DFT results

compound, symmetry, functional, magnetic moment per atom [Bohr magnetons per atom]
MnCo2Au, Pmm2, LDA (VWN), 1.72